r2SCAN+D3(BJ) predicts that montroydite (HgO) (Pnma) (+0.75% uniaxial strain along [100]) (remark: doubtful) has a hole mass (harmonic mean over directions) of 1.242 m_e.
DFT-PBEsol gives Ag2CuPO4 (P1, no. 1) a hole mass (harmonic mean over directions) of 2.345 m_e.
DFT-PBEsol predicts that Mg2CdAs2O8 (P-1, no. 2) (remark: doubtful) has a hole mass (harmonic mean over directions) of 3.380 m_e.
DFT-PBEsol gives RbRhSe2 (R-3m, no. 166) a hole mass (harmonic mean over directions) of 1.021 m_e, a shear modulus (Hill average) of 31.06 GPa, a Young's modulus (Hill average) of 79.18 GPa, an elastic constant C11 of 124.9 GPa and an elastic constant C12 of 38.40 GPa.